First-principles data

Task: estimate the DFT-PBEsol result for Al diffusion along the coincidence interface of Ru(0001) with Ti-terminated TiN(111) (matched at 16:13 surface cells, rotated by 13.9°, TiN strained by 0.3% and 0.3%) (remark: the same calculation in r2SCAN missed its lab check; an idealized interface).
Answer: energy of Al in the substitutional position above its ground-state configuration there 0.00 eV and excess energy of the Al_Ru–V_Ru defect complex over the most favorable Al state there 1.68 eV